{"formula": "La2Mn3CoGe4", "sg": "C222", "xc": "DFT (PBEsol)", "electronic density of states near the Fermi level (within about 0.4 eV) [states/eV per atom]": 0.777, "spin polarisation in the vicinity of the Fermi level [%]": -19.20, "arithmetic mean of the Voigt and Reuss shear moduli [GPa]": 56.81, "Hill-averaged Young's modulus [GPa]": 146.2, "maximum phonon frequency at Γ (simulation cell) [cm^-1]": 290.3, "maximum site-projected spin moment [μB]": 2.438}
{"formula": "Ir₂In₂Al", "sg": "C2/m", "xc": "DFT (PBEsol)", "electronic density of states near the Fermi level (within about 0.4 eV) [states/eV per atom]": 0.337, "maximum phonon frequency at Γ (simulation cell) [cm^-1]": 429.4}
{"formula": "α-zirconium", "xc": "hybrid DFT (HSE06)", "electronic density of states near the Fermi level (within about 0.4 eV) [states/eV per atom]": 0.714}
{"formula": "Co₂PtNiAlSi", "sg": "I2₁2₁2₁", "case": "biaxial ε∥ = -0.5%, (100) plane", "xc": "DFT (r2SCAN)", "electronic density of states near the Fermi level (within about 0.4 eV) [states/eV per atom]": 0.829, "strain energy per atom [meV atom⁻¹]": 0.571, "average in-plane normal stress (+ tensile, − compressive) [GPa]": -1.407}
{"formula": "Ba4In3Ga3Si2", "sg": "Imm2", "xc": "hybrid DFT (HSE06)", "electronic density of states near the Fermi level (within about 0.4 eV) [states/eV per atom]": 0.401}
{"formula": "Ta₃GaB₃", "sg": "Imm2", "xc": "GAM", "remark": "doubtful: it relaxed to a cell whose proportions differ from the given one's by over 8%", "electronic density of states near the Fermi level (within about 0.4 eV) [states/eV per atom]": 0.354, "formation energy referenced to the Immm phases of Ta₃B₄ and Ta₃Ga₄ [meV atom⁻¹]": 271.1}
{"formula": "K₂AuCl₄", "sg": "P4/mmm", "xc": "hybrid DFT (HSE06)", "remark": "doubtful: a missing or small moment may come from starting with too little spin, or none", "electronic density of states near the Fermi level (within about 0.4 eV) [states/eV per atom]": 0.328}
{"formula": "CuPt₄", "sg": "I4/m", "xc": "PBEsol+SOC", "electronic density of states near the Fermi level (within about 0.4 eV) [states/eV per atom]": 1.063}
{"formula": "Sn₅GeSi₃C₃", "sg": "Cm", "case": "(010)-plane biaxial strain: +2%, cell clamped out of plane", "xc": "vdW-DF3-opt1", "electronic density of states near the Fermi level (within about 0.4 eV) [states/eV per atom]": 0.132}
{"formula": "Sc₅FeSe₆", "sg": "P-31m", "case": "in the Sc₅FeTe₆ lattice", "xc": "rev-vdW-DF2", "electronic density of states near the Fermi level (within about 0.4 eV) [states/eV per atom]": 0.939, "spin polarisation in the vicinity of the Fermi level [%]": -22.62, "maximum site-projected spin moment [μB]": 2.901}
{"formula": "Hf6ScInN2", "sg": "Amm2", "xc": "hybrid DFT (HSE06)", "electronic density of states near the Fermi level (within about 0.4 eV) [states/eV per atom]": 0.423, "formation energy referenced to the Cmcm phases of Hf₃InN and Hf₃ScN [meV atom⁻¹]": 19.77}
{"formula": "YMnFeGe₂", "sg": "I-4m2", "xc": "DFT (r2SCAN)", "electronic density of states near the Fermi level (within about 0.4 eV) [states/eV per atom]": 0.584, "spin polarisation in the vicinity of the Fermi level [%]": -26.41, "maximum site-projected spin moment [μB]": 3.514}